Calculated properties

When neutral Pd_i in Au6Pd (P4/mmm, #123) (simulation box of 28 atoms) is calculated with TM, the DOS within ~0.4 eV of E_F is 0.319 states/eV per atom.
When ordered Hf0.5Ti0.5Ni (P2_1/m, #11) is calculated with DFT-r2SCAN, the DOS within ~0.2 eV of E_F is 0.610 states/eV per atom.